Computed values

Compound; Space group; System; Functional; Remark; E_surf [J m-2]
Fe5Co; Cmmm; (111)-oriented surface; DFT (r2SCAN); -; 2.76
Na4Fe3AlO8; P1; (011)-oriented surface; DFT (r2SCAN); may be polar; 1.09
Nb3Ge; P42/n; (110)-oriented surface; DFT (r2SCAN); -; 1.89
KBiS2; R-3m; (10-11) surface; DFT (r2SCAN); -; 0.33
Hg5Te4Se; R3m; (10-11)-oriented surface; r2SCAN+rVV10; -; 0.32
Nb4VS8; P63/mmc; (0001)-oriented surface; r2SCAN+rVV10; -; 0.93
SnGe3Te4; R3m; (11-20)-oriented surface; r2SCAN+rVV10; -; 0.42
YVFe11; Imm2; (010)-oriented surface; DFT (r2SCAN); -; 2.26
MgBeSi2P4; I-4; (100)-oriented surface; DFT (r2SCAN); -; 0.96
spinel ZnFe2O4; Fd-3m; (310)-oriented surface; r2SCAN+U; -; 1.44
Mn2Pd3; I4/mmm; (105)-oriented surface; DFT (r2SCAN); -; 1.55
Zr3Co; Cmcm; (041)-oriented surface; DFT (r2SCAN); -; 1.74
pyrite-type NiAs2; -; (211)-oriented surface, non-spin-polarized; DFT (r2SCAN); -; 1.12
YTaN2; Pnma; (012) surface; DFT (r2SCAN); -; 1.91
SrSi7P10; P1; (012) surface; DFT (r2SCAN); perhaps lowered by a distortion; 0.87
MgP4; P21/c; (100)-oriented surface; DFT (r2SCAN); may be polar; 1.36
Ba4ZnSi3; Amm2; (001)-oriented surface; DFT (r2SCAN); -; 0.27
TlBi2F7; P21/c; (110)-oriented surface; DFT (r2SCAN); -; 0.27
Fe5Si2B; I4/mcm; (101)-oriented surface; DFT (r2SCAN); -; 1.93
D022 TaPd3; -; (001)-oriented surface; DFT (r2SCAN); -; 2.14
KUO3; Pm-3m; (210)-oriented surface; DFT (r2SCAN); -; 1.12
Ti7Ni3; P63mc; (0001) surface, no spin; DFT (r2SCAN); -; 2.27
Ca4Mg3H14; P-62m; (20-21)-oriented surface; DFT (r2SCAN); -; 0.70
TaCuAl; Amm2; (111)-oriented surface; DFT (r2SCAN); -; 2.47
Sn5S6; C2/m; (110) surface; r2SCAN+rVV10; -; 0.25
GdPdZn2; Cmcm; (001)-oriented surface; DFT (r2SCAN); -; 1.25
PtIn2; Fm-3m; (110)-oriented surface; DFT (r2SCAN); -; 0.97
ZnFeO(PO4); Cc; (100)-oriented surface; r2SCAN+U; -; 0.38
Nb3N2; Immm; (001) surface; DFT (r2SCAN); -; 2.01
Hf3Ni7; P-1; (100) surface, no spin; DFT (r2SCAN); -; 2.32
V8MoCr2; C2/m; (101)-oriented surface; DFT (r2SCAN); -; 2.70
Zr5Rh; Cmcm; (023)-oriented surface; DFT (r2SCAN); perhaps lowered by a distortion; 1.74